Simulation summary

* NiAlIrO<sub>6</sub> in P-31c, #163: r2SCAN+U unscreened plasma frequency 1.66 eV, RMS Fermi velocity 1.86 ×10⁵ m/s, interconnect figure of merit ρλ 34.7 ×10⁻¹⁶ Ω m², lowest free-carrier plasma energy 1.52 eV, ω<sub>p</sub>,max 1.91 eV, product of resistivity and electron mean free path along the most favourable axis 27.2 ×10⁻¹⁶ Ω m²
* Sr<sub>4</sub>Pd<sub>2</sub>Pt in R-3m, #166: DFT (r2SCAN) unscreened plasma frequency 2.51 eV, RMS Fermi velocity 4.25 ×10⁵ m/s, interconnect figure of merit ρλ 35.4 ×10⁻¹⁶ Ω m², lowest free-carrier plasma energy 2.49 eV, ω<sub>p</sub>,max 2.54 eV, product of resistivity and electron mean free path along the most favourable axis 34.4 ×10⁻¹⁶ Ω m²
* La<sub>4</sub>Sb<sub>2</sub>AsP in P2/m, #10: r2SCAN+rVV10 unscreened plasma frequency 0.94 eV, RMS Fermi velocity 3.87 ×10⁵ m/s, interconnect figure of merit ρλ 226 ×10⁻¹⁶ Ω m², lowest free-carrier plasma energy 0.88 eV, ω<sub>p</sub>,max 1.01 eV, product of resistivity and electron mean free path along the most favourable axis 205 ×10⁻¹⁶ Ω m²
* Hf2Ti4In3N3 in C2/c: DFT (r2SCAN) unscreened plasma frequency 2.71 eV, RMS Fermi velocity 2.97 ×10⁵ m/s, interconnect figure of merit ρλ 21.3 ×10⁻¹⁶ Ω m², lowest free-carrier plasma energy 2.64 eV, ω<sub>p</sub>,max 2.76 eV, product of resistivity and electron mean free path along the most favourable axis 19.5 ×10⁻¹⁶ Ω m²
* Ta4Nb3Fe in P4/mmm: DFT (r2SCAN) unscreened plasma frequency 6.27 eV, RMS Fermi velocity 4.98 ×10⁵ m/s, interconnect figure of merit ρλ 6.64 ×10⁻¹⁶ Ω m², lowest free-carrier plasma energy 4.40 eV, ω<sub>p</sub>,max 7.02 eV, product of resistivity and electron mean free path along the most favourable axis 5.30 ×10⁻¹⁶ Ω m²
* SrMg12 in I4/mmm: DFT (r2SCAN) unscreened plasma frequency 4.41 eV, RMS Fermi velocity 6.94 ×10⁵ m/s, interconnect figure of merit ρλ 18.8 ×10⁻¹⁶ Ω m², lowest free-carrier plasma energy 3.99 eV, ω<sub>p</sub>,max 5.15 eV, product of resistivity and electron mean free path along the most favourable axis 15.1 ×10⁻¹⁶ Ω m²
* Ca<sub>5</sub>Pt<sub>2</sub>Ag<sub>2</sub> in Cmce, #64: DFT (r2SCAN) unscreened plasma frequency 3.06 eV, RMS Fermi velocity 4.20 ×10⁵ m/s, interconnect figure of merit ρλ 24.6 ×10⁻¹⁶ Ω m², lowest free-carrier plasma energy 2.83 eV, ω<sub>p</sub>,max 3.22 eV, product of resistivity and electron mean free path along the most favourable axis 21.5 ×10⁻¹⁶ Ω m²
* ordered TaW<sub>1.5</sub>Mo<sub>0.5</sub> in Cmmm, #65: DFT (r2SCAN) unscreened plasma frequency 6.82 eV, RMS Fermi velocity 8.47 ×10⁵ m/s, interconnect figure of merit ρλ 9.62 ×10⁻¹⁶ Ω m², lowest free-carrier plasma energy 6.48 eV, ω<sub>p</sub>,max 7.13 eV, product of resistivity and electron mean free path along the most favourable axis 8.79 ×10⁻¹⁶ Ω m²
* TiNb in P2<sub>1</sub>/m, #11: DFT (r2SCAN) unscreened plasma frequency 3.01 eV, RMS Fermi velocity 2.27 ×10⁵ m/s, interconnect figure of merit ρλ 13.7 ×10⁻¹⁶ Ω m², lowest free-carrier plasma energy 2.54 eV, ω<sub>p</sub>,max 3.37 eV, product of resistivity and electron mean free path along the most favourable axis 11.6 ×10⁻¹⁶ Ω m²
* Y6In2BO in Fm-3m: DFT (r2SCAN) unscreened plasma frequency 2.28 eV, RMS Fermi velocity 3.65 ×10⁵ m/s, interconnect figure of merit ρλ 35.2 ×10⁻¹⁶ Ω m²
* Cu13Ge3WS16 in P-43n: DFT (r2SCAN) unscreened plasma frequency 1.37 eV, RMS Fermi velocity 2.10 ×10⁵ m/s, interconnect figure of merit ρλ 59.4 ×10⁻¹⁶ Ω m²
* La<sub>6</sub>Rh<sub>4</sub>Ag in Cmcm, #63: DFT (r2SCAN) unscreened plasma frequency 2.31 eV, RMS Fermi velocity 3.27 ×10⁵ m/s, interconnect figure of merit ρλ 32.1 ×10⁻¹⁶ Ω m², lowest free-carrier plasma energy 2.24 eV, ω<sub>p</sub>,max 2.36 eV, product of resistivity and electron mean free path along the most favourable axis 29.9 ×10⁻¹⁶ Ω m²
* La<sub>8</sub>AsP<sub>3</sub>Te<sub>4</sub> in R-3m, #166: r2SCAN+rVV10 unscreened plasma frequency 3.29 eV, RMS Fermi velocity 5.34 ×10⁵ m/s, interconnect figure of merit ρλ 25.4 ×10⁻¹⁶ Ω m², lowest free-carrier plasma energy 2.62 eV, ω<sub>p</sub>,max 3.57 eV, product of resistivity and electron mean free path along the most favourable axis 21.7 ×10⁻¹⁶ Ω m²
* charge-disproportionated CaFeO<sub>3</sub>: r2SCAN+U unscreened plasma frequency 0.94 eV, RMS Fermi velocity 2.48 ×10⁵ m/s, interconnect figure of merit ρλ 149 ×10⁻¹⁶ Ω m², lowest free-carrier plasma energy 0.91 eV, ω<sub>p</sub>,max 1.01 eV, product of resistivity and electron mean free path along the most favourable axis 137 ×10⁻¹⁶ Ω m²
* Y7Pd2Te2 in Imm2: DFT (r2SCAN) unscreened plasma frequency 1.94 eV, RMS Fermi velocity 2.33 ×10⁵ m/s, interconnect figure of merit ρλ 33.2 ×10⁻¹⁶ Ω m², lowest free-carrier plasma energy 1.03 eV, ω<sub>p</sub>,max 3.00 eV, product of resistivity and electron mean free path along the most favourable axis 15.0 ×10⁻¹⁶ Ω m²
* La2PdCuGe4 in Amm2: DFT (r2SCAN) unscreened plasma frequency 3.28 eV, RMS Fermi velocity 5.10 ×10⁵ m/s, interconnect figure of merit ρλ 25.7 ×10⁻¹⁶ Ω m², lowest free-carrier plasma energy 2.58 eV, ω<sub>p</sub>,max 3.73 eV, product of resistivity and electron mean free path along the most favourable axis 21.3 ×10⁻¹⁶ Ω m²